According to r²SCAN+rVV10, perovskite O3ScV has a net magnetic moment of 0.40 μB/atom.
According to DFT (r2SCAN), Sr4GaBi intermetallic in C2/c has a shortest distance between two atoms of 3.289 Å.
According to hybrid DFT (HSE06), an ordered In0.5Ga0.5P(010) slab in Pmc2_1 (13.9 Å film) has a mean distance to the nearest neighbour of 2.416 Å, a distance between the film's outermost nuclei of 11.92 Å and a shortest distance between two atoms of 2.385 Å.
According to hybrid DFT (HSE06), the Pb_{Sn} defect in GeSi10Sn in Pmm2 (1 in 4) has a calculated widest gap near the Fermi level of 0.728 eV and a calculated gap between filled and empty levels of 0.728 eV.
According to DFT (r2SCAN), Sc2Pt2Ga intermetallic in Immm has a density of states within about 0.4 eV of the Fermi level of 0.604 states/eV per atom.
According to WC, cadmium tantalum niobium oxide (Cd2TaNbO7) in Cm has a calculated band gap of 3.20 eV.
At the hybrid DFT (HSE06) level, the neutral V_{S} defect in ordered WS0.5Se0.5Te in P3m1 (24-atom cell) shows a calculated widest gap near the Fermi level of 0.300 eV and a calculated gap between filled and empty levels of 0.300 eV.
At the DFT (r2SCAN) level, a (001)-oriented surface of Mn2Fe intermetallic in C2/c (7.8 Å film) shows a surface energy of 2.92 J/m2.
At the r²SCAN+D3(BJ) level, a (100)-oriented surface of calcium rhodium gallium silicide (CaRh2GaSi) in I4mm (8.2 Å film) shows a work function of 4.16 eV.
At the DFT (PBEsol) level, Hg substituting for Au in CaYAuSeTe2 in Cmcm (1 in 6) shows a substitution energy of 0.92 eV.
According to WC, a (100)-oriented surface of barium lanthanum oxide (Ba4LaO5) in I4 (12.8 Å film) (remark: doubtful: it includes the strain energy of another functional's geometry) has a surface energy of 0.99 J/m2.
At the PET-MAD-S 1.6+D3(BJ) (machine-learned potential) level, an ultrathin sheet of ordered MoS0.5SeTe0.5 in C2/m (1 layer) shows a cleavage energy of 0.42 J/m2.